rev-vdW-DF2 run on NiAl(110) surface reaction H2O(ad) + O(ad) → 2 OH(ad) (Al/Ni termination) (remark: not checked against measurements) finished: ΔEr (each adsorbed species calculated separately) = -0.11 eV